DFT results

crystal  space group  system  method  remark  result
iPrOH adsorbed on bare CoSi2(111), ending in a Si-Co-Si trilayer  -  molecular adsorbate, areal density 0.91 nm⁻²  r2SCAN+rVV10  -  adsorption-induced deformation energy of the surface 0.06 eV; energy cost of distorting the adsorbate from its free geometry to its adsorbed geometry 0.15 eV; E_int between the deformed adsorbate and surface -1.19 eV; dispersion component of the adsorption energy from the nonlocal correlation functional -0.32 eV
amorphous TiO2 with 4.1 OH per nm²  -  reaction O-H* + Ru(tmm)(CO)3 → O-Ru(CO)3(tmm·H)* (Ru(tmm)(CO)3 = tricarbonyl(trimethylenemethane)ruthenium) at a full inhibitor layer of bis(dimethylamino)dimethylsilane (bound by SiMe2(NMe2)2 + H* → SiC4H12N* + C2H7N; 2.0 per nm²), less one molecule per cell,, 1.46 nm² cell  r2SCAN+rVV10  one patch of a glass that a learned potential made  length of the reacting H–C bond in the transition-state structure 2.00 angstrom; length of the reacting Ru–O bond in the transition-state structure 2.68 angstrom; length of the reacting O–H bond in the transition-state structure 0.99 angstrom; length of the reacting Ru–C bond in the transition-state structure 3.14 angstrom
the gas-phase dissociation BFI⁻ → BI⁻ + F  -  -  ωB97M-V//ωB97X-D3(BJ)  not checked against measurements  dissociation energy (T = 0 K) 7.18 eV
aqueous ligand substitution [NbO(OH)4(H2O)]⁻ + H2O2 → [NbO(O2)(OH)2(H2O)2]⁻ + H2O  -  ligand, in any protonation state: peroxide  DLPNO-CCSD(T)/CBS//B3LYP-D4 plus ωB97M-V/SMD solvation with no outer waters  not checked against measurements, and ωB97M-V/SMD's mean absolute error on binding constants is 8.1 log units  log Keq at 25 °C 8.7
SiF3I* on Si-terminated Mo3Si(110)  -  -  rev-vdW-DF2  -  ΔZPE_ads 0.01 eV; net charge of the adsorbed species by Bader analysis -0.02 e; change in work function due to adsorption of one adsorbate per 1.35 nm² -0.13 eV; wavenumber of the stiffest harmonic adsorbate mode 942 1/cm
the reaction RhCl(PF3)* → Rh(PF3)* + Cl* on Si-terminated MnP-type RhSi(011) (axes b < a < c)  -  -  optB88-vdW//rev-vdW-DF2  the same calculation in rev-vdW-DF2 missed its lab check  forward activation barrier from the adsorbed reactant 0.30 eV
a-SiO2 (1.4 free OH nm⁻²)  -  etch step (*O)3SiF + HF(g) + HF(g) → (*O)2SiF2 + *OH + HF(g) (HF breaking the Si-O back bond, with a second HF as the proton's relay), site: Si, initial bonds: F 1.58 Å, O 1.62 Å, O 1.64 Å, O 1.66 Å, bond broken: 1.66 Å, cell area: 1.45 nm²  RPBE//r2SCAN+rVV10  not checked against measurements; one patch of a glass that a learned potential made; one site of one small amorphous model; the surface is metastable, as it has a lower form  relative energy of the separated products (separated reactants = 0) -1.32 eV; energy of reaction for the most favourable site examined, with reactants and products at infinite separation -1.37 eV; reaction energy from separated reactants to adsorbed products -1.37 eV; desorption energy of the gas-phase product 0.06 eV
breakdown of CHC already adsorbed on Si-terminated TaSi2(10-12) into CH* and adsorbed C  -  -  harmonic transition-state theory on rev-vdW-DF2  this method missed its lab check on barriers  lg(k_fwd/s⁻¹) at 200 °C 2.0; lg(k_fwd/s⁻¹) at 300 °C 4.0; lg(k_fwd/s⁻¹) at 400 °C 5.4
gaseous InMe2(O2CH)  -  name: (formato)dimethylindium  ωB97X-D3(BJ)  -  centre-to-ligand In–C distance 2.122 angstrom; centre-to-ligand In–O distance 2.256 angstrom; C-In-C bond angle 142 °; θ(C–In–O) 106 °; O-In-O bond angle 59 °
fluorinated monoclinic HfO2(001), with 7.6 bridging F per nm²  -  recoil ejection of Hf from the surface, kick along the outward normal to the Hf atom, which has 4 Hf-O and 2 Hf-F bonds to the surface and lies 1.13 Å below the highest atom, 1.06 nm² cell at 0 K  r2SCAN+rVV10 on r2SCAN geometries  not checked against measurements  unrelaxed binding energy of Hf (cost of removal as a neutral atom, all atoms fixed) 25.73 eV
bare Mo(110) surface  -  C atom (in C2H6Al; bonded to 3 H and Al) of reacted AlMe2Cl (split into C2H6Al (on Mo) and Cl (on Mo)), θ = 0.89 nm⁻²  r2SCAN ΔSCF on r2SCAN+rVV10 geometries  not checked against measurements; other products may be lower  chemical shift of the carbon 1s binding energy relative to carbon bound to 3 H and Al in vapour-phase dimethylaluminium chloride, after adding the work function that the surface has before adsorption -2.02 eV; initial-state part of the C 1s shift (relative to C bonded to 3 H and Al in gaseous AlMe2Cl, after adding the adsorbate-free surface's work function) 0.08 eV; final-state (screening) part of the C 1s shift (relative to C bonded to 3 H and Al in gaseous AlMe2Cl, after adding the adsorbate-free surface's work function) -2.10 eV
bare a-InGaZnO4  -  surface Zn atom (bonded to 5 O; 3.0 Å below the adsorbate-free surface's top heavy atom) beside reacted AlEt3 (split into C4H10Al (on O) and C2H5 (on Ga)), θ = 0.86 nm⁻²  PBEsol ΔSCF on r2SCAN+rVV10 geometries  its lab check passed, but had no case like this; one small patch, and a learned potential made the glass; its calibration, in a metal, may not carry over; other products may be lower  Zn 2p3/2 BE (vs. E_vac of the adsorbate-free surface, one-point calibration to experiment) 1027.15 eV
Al3 Ru2  I4/mmm, #139  stoichiometric compound  RPBE + transition-state theory with r2SCAN vibrations  the same calculation in r2SCAN missed its lab check on diffusion in compounds; a lower path may exist; uses lower magnetic states in which it wasn't relaxed  activation energy for net-transport (non-tracer) diffusion of Ru along the c axis at 300 °C 5.53 eV; log10 D_Ru (cm²/s) at 100 °C, ∥ c, net transport, not tracer -73.0; log10 D_Ru (cm²/s) at 300 °C, ∥ c, net transport, not tracer -47.2; log10 D_Ru (cm²/s) at 400 °C, ∥ c, net transport, not tracer -40.0
the reaction Al(N(CH3)2)2Cl* → Al(N(CH3)2)2* + Cl* on Al-terminated θ-CuAl2(001)  -  -  optB88-vdW//rev-vdW-DF2  this method puts whole depositions too far uphill  reaction energy for separately adsorbed reactants and products 0.42 eV
cubic BN  -  B vacancy (VB), charge 0, spin 3/2, about Td symmetry, nucleus: N with 3 B at 1.52 Å, with the most spin, mean of 4 alike  HSE  -  smallest-magnitude principal value of the ¹⁴N hyperfine tensor 7.00 MHz; ¹⁴N HFC principal value Aii (second largest in magnitude) 7.00 MHz; largest-magnitude principal value of the ¹⁴N hyperfine tensor 39.3 MHz; core-polarization correction to the ¹⁴N Fermi-contact hyperfine coupling -10.8 MHz
β-Si3N4(0001), surface coverage 6.0 NH2 nm⁻² and 6.0 NH nm⁻²  -  reaction N-H* + SiMe3Cl → N-SiMe3* + HCl (first ligand exchange), surface supercell of 1.50 nm²  r2SCAN+rVV10  not checked against measurements  ΔE_ads before reaction (negative if bound) -0.44 eV; reaction energy after desorption of the gaseous product, relative to the separated reactants 0.34 eV; reaction energy from separated reactants to adsorbed products, before desorption 0.20 eV; desorption energy of the gaseous product 0.13 eV
wurtzite Al0.67Sc0.33N with La on 12.5% of the cation sites  -  stress-free, one quasi-random Al26Sc16La6N48 cell  r2SCAN+rVV10  -  piezoelectrically stiffened longitudinal sound velocity along the c axis 7.75 km/s
monoclinic Ga2O3  -  O interstitial next to an O interstitial (O_i–O_i), charge -1, spin 1/2, about Ci symmetry, nucleus: O with 4 Ga at 1.98 to 2.13 Å, 2.34 Å from the atom with the most spin, mean of 2 alike  r2SCAN on HSE06 geometries  this charge is never the stable one; in a test radical the isotropic part was over 25% off the all-electron value  ¹⁷O hyperfine coupling (Axx + Ayy + Azz)/3 -18.6 MHz; A_dip(¹⁷O) (A∥ = A_iso + 2A_dip) -7.96 MHz
CCHCHCC on the mixed aluminum/iridium-terminated IrAl (110) surface  -  -  optB88-vdW//rev-vdW-DF2  the same calculation in rev-vdW-DF2 missed its lab check  formation energy relative to CH4(g) and H2(g) 6.99 eV
Si(OH)2F–OSiH3 + H2O (aqueous Si–O cleavage assisted by H3PO4, SiO2 cluster model)  -  3 additional explicit water molecules, 1 M etchant, associative mechanism  ωB97M-V/SMD//B3LYP-D4  this method missed its lab check  E_elec(RC) rel. to isolated reactants -47.2 kJ/mol; electronic energy ΔE of the first TS (formation of the silicon-oxygen bond) with the isolated reactants as zero -19.0 kJ/mol; electronic energy of the first intermediate (adduct) relative to the separated reactants -27.1 kJ/mol; electronic energy of TS2 (H transfer) relative to the separated reactants -11.6 kJ/mol; electronic energy of the addition intermediate Int2 relative to the separated-reactant asymptote -24.0 kJ/mol; electronic energy of the hydrogen-transfer transition state (TS3) referenced to the infinitely separated reactants -7.8 kJ/mol
gas-phase reaction Mg(OiPr)2 + H2O → Mg(OH)(OiPr) + iPrOH  -  -  CCSD(T)//PBE0-D3(BJ)  not checked against measurements  enthalpy change of the reaction at 298 K 4.4 kJ/mol
NH2/H-terminated AlN(10-10), with one NH2 per surface Al and one H per surface N  -  reaction N-AlEt2* + N2H4 → N-AlEt(NHNH2)* + C2H6 (co-reactant's ligand exchange; following N-H* + AlEt3 → N-AlEt2* + C2H6; the grafted Al is bonded to one N and one NH2 of the surface), surface supercell of 0.93 nm²  transition-state theory on HSE06-D3(BJ)//r2SCAN+rVV10  r2SCAN+rVV10 missed its lab check on barriers  log10[k(100 °C)/s⁻¹], starting from the adsorbed state -6.2; log10[k(200 °C)/s⁻¹], starting from the adsorbed state -2.3; log10[k(300 °C)/s⁻¹], starting from the adsorbed state 0.3; log10[k(400 °C)/s⁻¹], starting from the adsorbed state 2.1
InMe3 adsorbed on Si(100)-(2×1), with one F on each dimer atom  -  molecular adsorbate, areal density 0.85 nm⁻²  ωB97M-V//r2SCAN+rVV10  not checked against measurements; at best metastable, as a reacted form is lower in r2SCAN+rVV10  ΔE_ads (negative means binding) -0.56 eV
pair of neutral Rb and Ru atoms in vacuum  -  lowest-energy state found, classical scattering from the repulsive branch, as a function of c.m. collision energy  scalar-relativistic LDA  not checked against measurements  σm at 100 eV 4.61 Å²; σm at 300 eV 3.00 Å²; σm at 1000 eV 1.67 Å²; σm at 3000 eV 0.870 Å²
4H-SiC (P63mc) with Sn on 6.25% of the Si sites (3.0×10²¹ cm⁻³)  -  periodic array of neutral dopants, site beside 4 C (hexagonal), at the undoped r2SCAN lattice, site symmetry 3m, no spin-orbit coupling  HSE06 on r2SCAN geometries  not checked against measurements; another form is close in energy, and other methods may prefer it  electron–dopant scattering potential (rms matrix element × cell volume) for states 1.18 Å⁻¹ apart and 0.00 eV from the band edge 20 eV Å³
gaseous Zn(MeCp)  -  name: (methylcyclopentadienyl)zinc  ωB97M-V//ωB97X-D3(BJ)  -  Zn(4s) character of the hole left by vertical ionisation 83 %; C(2p) character of the hole left by vertical ionisation 8 %; share of the vertical-ionization hole orbital not accounted for by the isolated atoms' occupied shells 7 %; RMS radius of the orbital vacated by vertical ionization 1.8 angstrom
a-In2O3  -  In atom (bonded to 5 O; to 6 O without the defect; 3.03 Å from the defect) at interstitial H (charge -1; as H on metal; nearest metals In at 1.9 Å, In at 2.0 Å, In at 2.9 Å, In at 3.0 Å and In at 3.2 Å)  LAK on r2SCAN geometries  such values missed their lab check, which had only other elements; a learned potential made the glass; usually not the lowest form at this charge; the sign means little, as η is near 1  C_Q(¹¹⁵In) -101 MHz
bare Ir(111) surface  -  surface Ir atom (bonded to 9 Ir, and to Ru of the adsorbate; level with the adsorbate-free surface's top heavy atom) beside intact adsorbed RuCp2, θ = 0.98 nm⁻²  r2SCAN+rVV10  partly dissociated, with a bond stretched by over 18%; at best metastable, as a reacted form is lower  shortest Ir–Ir bond 2.68 angstrom; max. Ir-Ir bond distance 2.77 angstrom; Ir(surface)-Ru(adsorbate) bond distance 2.60 angstrom
gas-phase electron–ZrCl2(OH) collision process yielding the ZrCl(OH)⁺ fragment ion, a neutral Cl atom and 2 free electrons  -  -  B2GP-PLYP-D3(BJ)//ωB97X-D3(BJ)  not checked against measurements  thermochemical threshold at 0 K 12.08 eV
gas-phase reaction e + InCl3(OH2) → H2O⁺ + InCl3 + 2e  -  -  PBE0-D3(BJ)//ωB97X-D3(BJ)  not checked against measurements  thermochemical threshold at 0 K 13.17 eV
amorphous multicomponent oxide with In, Ga and Zn cations in a mole ratio of 1:1:4  -  Ga atom (bonded to 5 O; 3.71 Å from the defect) at an O vacancy (charge 0; the missing O was bonded to 1 In and 3 Zn; nearest metals Zn at 1.5 Å, Zn at 1.7 Å, Zn at 1.8 Å, In at 2.3 Å and Zn at 3.3 Å)  LAK on r2SCAN geometries  such values missed their lab check; a learned potential made the glass  C_Q(⁷¹Ga) -13.5 MHz
B-Nb2O5  C2/c  Ta on Nb's site  r²SCAN  -  QTAIM charge of the Ta atom with the defect in the 0 charge state 3.04 e